Simulation summary

Formula & Case & Method & Remark & Result \\
\hline
Si_Ru substitutional defect at the coincidence-site interface of RuAl(110) and TiN(111) with N termination of TiN & substituting on the most open Ru site, one solute atom per 1.64 nm², matched at 13:21 surface cells, rotated by 11.3°, TiN strained by 1.7% and -1.2% & r2SCAN & not checked against measurements; an idealized interface, with no sites tried inside the TiN & segregation energy relative to a substitutional site in bulk RuAl (negative = favorable segregation) -0.10 eV \\
Mo_Al at the Σ5 (210)[001] STGB of CsCl-type RuAl & one solute atom per 1.19 nm² & r2SCAN & not checked against measurements & energy change on moving the solute from a substitutional site in bulk RuAl to the most stable segregation site -0.01 eV \\